Simulation summary

Calculations on InGa6P7 [R3m] (at 2 GPa) with HISS yield a calculated smallest direct gap of 2.424 eV. Calculations on LiNaO [P4/nmm, no. 129] with TPSS yield a volume of 12.6 Å³/atom. Calculations on Al7In [Fm-3m] with PET-OMAD-S (machine-learned potential) yield a formation energy of 0.08 eV/atom. With rSCAN, we obtain for AgRhPdZn [F-43m] a formation energy of -0.11 eV/atom. With PBEsol, we obtain for MoGeSi [I4mm, no. 107] (remark: without LO-TO splitting) a highest zone-center phonon frequency of 362 cm-1. Calculations on Co4Al2InGe [Pmmm, no. 47] with PBEsol yield a volume of 12.3 Å³/atom. Calculations on pyrite-type MgO2 (-1.5% strain applied along the [001] axis) with HSE06 yield a density of 3.338 g/cm³, a mean distance to the nearest neighbour of 1.658 Å, a shortest distance from Mg to its first shell of neighbours of 2.059 Å, a longest distance from Mg to its first shell of neighbours of 2.086 Å and a mean transverse strain of 0.358 %. When unstrained MgO2 (Pa-3) is measured, the density is 3.3 g/cm³. Calculations on K3Lu3Se2S4 [C2/m, no. 12] with r²SCAN yield a volume of 26.1 Å³/atom. With HSE06, we obtain for ScZrP2 [P4/mmm, no. 123] (remark: without LO-TO splitting) a highest zone-center phonon frequency of 354 cm-1. With HISS, we obtain for K2CdSnBi2 [P3m1, no. 156] (using the K2PbSnBi2 cell parameters) a calculated band gap of 0.00 eV. With PBEsol, we obtain for V3N [P6322] (remark: without LO-TO splitting) a highest zone-center phonon frequency of 712 cm-1. With HSE06, we obtain for HgBiP [P3m1, no. 156] (using the HgSbP cell parameters) a calculated band gap of 0.00 eV. Calculations on NbCo2Cu [Fm-3m, no. 225] ((001) plane strained biaxially by -1.5%) with r²SCAN yield a density of 9.380 g/cm³, a mean distance to the nearest neighbour of 2.509 Å, a shortest distance from Nb to its first shell of neighbours of 2.509 Å, a longest distance from Nb to its first shell of neighbours of 2.509 Å and a strain normal to the (001) plane of 2.747 %. Calculations on Pt5Cu [P4/mmm, no. 123] (using the Au5Cu cell parameters) with r²SCAN yield a resistivity from phonons at 300 K (in the basal plane) of 27.81 μΩ cm, a resistivity from phonons at 300 K (along c) of 37.24 μΩ cm, an electron-phonon coupling constant λ of 0.797 and an electrons' mean free path at 300 K of 3.712 nm. Calculations on Ba4Mg [I4/m, no. 87] with r²SCAN yield a formation energy of -0.01 eV/atom. Calculations on NiO2 [P63mc, no. 186] ((0001) plane strained biaxially by +1.5%) with r2SCAN+D3(BJ) (remark: without LO-TO splitting) yield a highest zone-center phonon frequency of 676 cm-1. Calculations on Be3ZnSe3Te [Pm, no. 6] with GW (G₀W₀@HSE06) yield a calculated band gap of 2.87 eV. With HSE06, we obtain for CuPdAs [P4/nmm] (remark: without LO-TO splitting) a highest zone-center phonon frequency of 196 cm-1. With EV93, we obtain for MgSnBr6 [R-3, no. 148] ((0001) plane strained biaxially by +3%) a mean electronic relative permittivity of 4.327 and a long-wavelength refractive index (mean over directions) of 2.080. Calculations on W2Pt [I4/mcm, no. 140] with r²SCAN yield a lowest optical phonon at the zone centre (negative if imaginary) of 67.43 cm⁻¹. Calculations on TaSe2 [R-3m, no. 166] (sheared by +1.12% between the [1-100] and [11-20] axes) with HSEsol+SOC yield a calculated band gap of 0.00 eV. In experiments on unstrained TaSe2 (phase not stated), the band gap is 0 eV (a metal, no gap). With r2SCANh, we obtain for wurtzite BeO [P63mc, no. 186] a calculated band gap of 9.56 eV. In the lab, it shows a band gap of 10.59 eV (ground-state structure, not zinc-blende; at Γ). With rSCAN, we obtain for La2CdPbO4Br2 [Amm2, no. 38] (remark: doubtful: it includes the strain energy of another functional's geometry) an energy of mixing from LaPbO2Br and LaCdO2Br in the I4mm structure of -1.335 meV/atom. Calculations on Cu5ZnAl2 [Cmmm, no. 65] with SevenNet-l3i5 (machine-learned potential) (remark: doubtful: it relaxed to a cell whose proportions differ from the given one's by over 8%) yield a shear modulus (Hill average) of 28.77 GPa, a Young's modulus (Hill average) of 80.16 GPa, a Poisson's ratio (Hill average) of 0.393, a longitudinal speed of sound in a polycrystal of 4.802 km/s, a transverse speed of sound in a polycrystal of 2.015 km/s and an elastic Debye temperature of 290.0 K. With AK13, we obtain for Ga4P3N [R3m] a calculated band gap of 0.17 eV. Calculations on Cu2TiF6 [P-31m, no. 162] with r²SCAN yield a formation energy of -2.54 eV/atom. Calculations on Ti4MoCu3 [P4/mmm] with MACE-MPA-0 (machine-learned potential) yield a lowest optical phonon at the zone centre (negative if imaginary) of 78.35 cm⁻¹. Calculations on CsRbZn2Sb2 [P-3m1, no. 164] with PBEsol yield a hole mass (harmonic mean over directions) of 0.080 m_e, a shear modulus (Hill average) of 18.44 GPa, a Young's modulus (Hill average) of 45.16 GPa, an elastic constant C11 of 75.78 GPa and an elastic constant C12 of 23.92 GPa. With optB88-vdW, we obtain for SnGe4Pb [Imm2, no. 44] (external pressure of 3 GPa) a volume of 27.7 Å³/atom. With HSE06, we obtain for In2Al2NSb3 [Amm2] (remark: without LO-TO splitting) a highest zone-center phonon frequency of 942 cm-1. With SG4, we obtain for Al2S2BrI [Pmm2, no. 25] (remark: doubtful: it includes the strain energy of another functional's geometry) a formation energy of -1.00 eV/atom. With HSE06+D3, we obtain for MgTe [R-3m, no. 166] a lattice constant a of 4.615 Å, a lattice constant c of 21.42 Å, a density of 3.831 g/cm³, a mean distance to the nearest neighbour of 2.777 Å, a shortest distance from Te to its first shell of neighbours of 2.777 Å and a longest distance from Te to its first shell of neighbours of 2.881 Å. In experiments on MgTe (wurtzite, P63mc), the density is 3.85 g/cm³.